Calculated properties

formula; system; theory; remark; ΔE_mix vs. isostructural 2D BiSbI₆ and 2D BiSbBr₆ [meV/atom]
BiSbIBr₅; sheet; HSE06; doubtful: it includes the strain energy of another functional's geometry; 1.219